DFT results

Within ωB97M-V/SMD//B3LYP-D4, the first intermediate on the reaction path for Zr–O cleavage by H2PO4⁻(aq) in ZrO2 modeled as the Zr(OH)3-OZr(OH)3 cluster (3 further explicit waters, etchant at 1 mol/L, a path on which the metal first binds the new group; at this point: with the bond whole and a new group other than water on the metal) is found to have a Zr-O Wiberg bond order (bond to the leaving group) of 0.46.